| Compound | Symmetry | System | Method | Result |
|---|---|---|---|---|
| monoclinic Ba4BrISe2 | #10 | point defect Va_I⁰, 32-atom host supercell | HSE06 hybrid DFT | D(E) averaged from about 0.4 eV below to about 0.4 eV above EF 0.429 states/eV per atom |
| triclinic Ag9Bi2Y | #2 | point defect Ag_Bi⁰, 36-atom host supercell | HSE06 hybrid DFT | D(E) averaged from about 0.4 eV below to about 0.4 eV above EF 0.356 states/eV per atom |
| tetragonal Au2MgMn | #123 | point defect Zn_Mn, 1-in-8 replacement | GAM | D(E) averaged from about 0.4 eV below to about 0.4 eV above EF 0.375 states/eV per atom; spin polarization near the Fermi level -27.56 %; total spin moment per cell 30.46 μ_B; maximum local spin moment 4.095 μ_B |
| TiAl3 | I4/mmm | Mg substituting for Ti (site 1 of 2), 25% Mg | BLYP | D(E) averaged from about 0.4 eV below to about 0.4 eV above EF 0.454 states/eV per atom |
| monoclinic Cd2IrSr2 | #12 | - | GGA-PBEsol | D(E) averaged from about 0.4 eV below to about 0.4 eV above EF 0.504 states/eV per atom |
| trigonal Hf3S8Te2Zr2 | #164 | point defect S_Te⁰, 45-atom host supercell | r2SCAN+D3(BJ) | D(E) averaged from about 0.4 eV below to about 0.4 eV above EF 0.191 states/eV per atom |
| tetragonal CaIr4Zn8 | #139 | point defect Au_Ir, x_Au = 6.25% | GGA-PBEsol | D(E) averaged from about 0.4 eV below to about 0.4 eV above EF 0.383 states/eV per atom |
| rhombohedral GaPt3Sc4 | #166 | point defect Va_Pt⁰ (8-fold site), 32-atom host supercell | MGGAC | D(E) averaged from about 0.4 eV below to about 0.4 eV above EF 0.558 states/eV per atom |
| tetragonal Mg2MoPd9 | #123 | point defect Cd_Mg, 1-in-8 replacement | optPBE-vdW | D(E) averaged from about 0.4 eV below to about 0.4 eV above EF 0.788 states/eV per atom |
| hexagonal AsHf2P | #194 | point defect Va_As⁰, 32-atom host supercell | SOGGA11 | D(E) averaged from about 0.4 eV below to about 0.4 eV above EF 0.351 states/eV per atom |
| tetragonal C2N3Zr5 | #139 | point defect Va_N⁰ (site 2 of 2), 50-atom host supercell | DFT-LDA | D(E) averaged from about 0.4 eV below to about 0.4 eV above EF 0.288 states/eV per atom |
| trigonal Ag2Cu | #156 | - | DFT-LDA | D(E) averaged from about 0.4 eV below to about 0.4 eV above EF 0.276 states/eV per atom |